ωB97M-V//ωB97X-D3(BJ) gives the Mn(CO)₃⁺ + CO + 2e⁻ channel in electron ionization of gas-phase Mn(CO)₄ (remark: not checked against measurements; far from the other functionals; a ground state's spin is unsure) a thermochemical threshold at 0 K of 7.28 eV. B2GP-PLYP-D3(BJ)//ωB97X-D3(BJ) gives the gas-phase dissociative ionization e⁻ + RuCpCl(CO)2 → RuCpCl(CO) + CO⁺ + 2 e⁻ (remark: not checked against measurements) a thermochemical threshold at 0 K of 15.71 eV. r2SCAN-D4//ωB97X-D3(BJ) predicts that the gas-phase dissociative ionization e⁻ + Mo(MeCp)(NO) → Mo(MeCp)⁺ + NO + 2 e⁻ (remark: not checked against measurements; a ground state's spin is unsure) has a thermochemical threshold at 0 K of 9.55 eV. r2SCAN-D4//ωB97X-D3(BJ) gives the gas-phase ion-pair formation e⁻ + SnMeF → SnMe⁺ + F⁻ + e⁻ (remark: not checked against measurements) a thermochemical threshold at 0 K of 8.69 eV. B2GP-PLYP-D3(BJ)//ωB97X-D3(BJ) gives dissociative ionization of gaseous RuClBr into RuBr + Cl⁺ + 2 e⁻ by electron impact (remark: not checked against measurements) a thermochemical threshold at 0 K of 16.71 eV. PBE0-D3(BJ)//ωB97X-D3(BJ) predicts that dissociative ionization of gaseous AuCl(PF₃) into Au(PF₃) + Cl⁺ + 2 e⁻ by electron impact (remark: not checked against measurements) has a thermochemical threshold at 0 K of 17.47 eV. r2SCAN-D4//ωB97X-D3(BJ) gives the gas-phase dissociative electron attachment e⁻ + MnMe → Mn + CH3⁻ (remark: not checked against measurements; a ground state's spin is unsure) a thermochemical threshold at 0 K of 1.79 eV. r2SCAN-D4//ωB97X-D3(BJ) predicts that the gas-phase dissociative ionization e⁻ + Rh(MeCp)(C2H4) → Rh(C2H4) + MeCp⁺ + 2 e⁻ (remark: not checked against measurements; a ground state's spin is unsure) has a thermochemical threshold at 0 K of 11.12 eV. r2SCAN-D4//ωB97X-D3(BJ) gives dissociative ionization of gaseous SiClBr₂I into SiClBrI + Br⁺ + 2 e⁻ by electron impact (remark: not checked against measurements) a thermochemical threshold at 0 K of 15.45 eV. CCSD(T)//ωB97X-D3(BJ) gives the gas-phase dissociative electron attachment e⁻ + SeH(OiPr) → SeH + OiPr⁻ (remark: not checked against measurements) a thermochemical threshold at 0 K of 0.45 eV. B2GP-PLYP-D3(BJ)//ωB97X-D3(BJ) gives the gas-phase dissociative electron attachment e⁻ + VO2Br → VO2⁻ + Br (remark: not checked against measurements; the double hybrid and the other functionals disagree) a thermochemical threshold at 0 K of 2.48 eV. ωB97M-V//ωB97X-D3(BJ) gives the gas-phase dissociative ionization e⁻ + HfEtCl2 → HfEtCl⁺ (rearranged) + Cl + 2 e⁻ (remark: not checked against measurements) a thermochemical threshold at 0 K of 11.81 eV.